DFT results

1. Fe3Ta2La (No. 123), (110)-oriented surface, thickness t = 6.4 Å: r2SCAN electron work function 3.60 eV
2. Y2Pt2In (P4/mbm), (100) surface, 15.4 Å film: HSE06 electron work function 3.23 eV
3. AlNiLaMg (No. 36), (110)-oriented surface, thickness t = 7.9 Å: HSE06 electron work function 4.04 eV
4. IrPtSn4 (P4/mmm), (101) surface, 3.7 Å film: SCAN+rVV10 electron work function 4.26 eV
5. PtSe4 (No. 14), isolated sheet, 1-layer: LDA electron work function 4.99 eV
6. TiCo2Si, (110) film, about 8 Å thick: r2SCAN (remark: doubtful) electron work function 4.34 eV
7. Sc4C2F3, nitrogen replacing carbon in a sheet, 1 of 8 replaced: r2SCAN+D3(BJ)-ATM electron work function 3.72 eV
8. La2CoAg (P21/m), (110) surface, 10.3 Å film: LDA electron work function 3.20 eV
9. Ga2Zn2Cu7 (No. 44), (010)-oriented surface, thickness t = 5.4 Å: MS-B86bl electron work function 4.27 eV
10. Heusler InAu2Er, (110)-oriented surface, thickness t = 4.9 Å: EV93 electron work function 3.00 eV
11. Ni3Rh2, thin film exposing the (001) face, around 13 Å thick, {110} surface in the parent cubic setting, substitutional Cu on the outermost Ni sites: PBEsol electron work function 4.83 eV
12. 2H-niobium(IV) telluride, isolated sheet, 1-layer: r2SCAN+rVV10 electron work function 5.18 eV
13. SrNiAl2 (R-3m), (11-20) surface, 6.3 Å film: r2SCAN electron work function 3.56 eV
14. La5As4Bi (No. 166), (11-20)-oriented surface, thickness t = 8.7 Å: PBEsol electron work function 3.34 eV
15. ZrTaCSn (No. 164), (11-20)-oriented surface, thickness t = 8.2 Å: HSE06 electron work function 3.73 eV
16. InNbTaC (No. 187), (11-20)-oriented surface, thickness t = 4.7 Å: PBEsol electron work function 3.80 eV
17. Mn3VTe8 (No. 166), isolated sheet, 1-layer: vdW-DF-C09 electron work function 4.76 eV
18. Au2Sn3 (P63/mmc), (0001) surface, 19.7 Å film: r2SCAN+rVV10 electron work function 4.38 eV
19. Au4Cu4In (I4/m), (100) surface, 4.0 Å film: PBEsol (remark: doubtful) electron work function 5.02 eV
20. Ni3Si4 (No. 166), (11-20)-oriented surface, thickness t = 5.4 Å: PBEsol electron work function 4.94 eV
21. monoclinic tungsten diphosphide, (010)-oriented surface, thickness t = 9.4 Å: HSE06 electron work function 4.94 eV
22. AuMg2Ba (No. 160), (11-20)-oriented surface, thickness t = 9.6 Å: r2SCAN+SOC electron work function 2.90 eV
23. Pt4S3Se5, Bi substituting for Pt (site 4 of 4) in a sheet, 25% Bi: LAK (remark: doubtful) electron work function 5.29 eV
24. vanadium metal, thin film exposing the (0001) face, approximately 11 Å thick, with Nb on the outermost V sites: PBEsol electron work function 3.44 eV